Within DFT (PBEsol), CsH4MnO2F4 (No. 15) is found to have a lattice constant a of 11.89 Å, a lattice constant b of 6.552 Å and a lattice constant c of 9.273 Å.

Sc4AsTeSe3 (Cm) was studied in r2SCAN meta-GGA, where its volume equals 23.5 Å³/atom.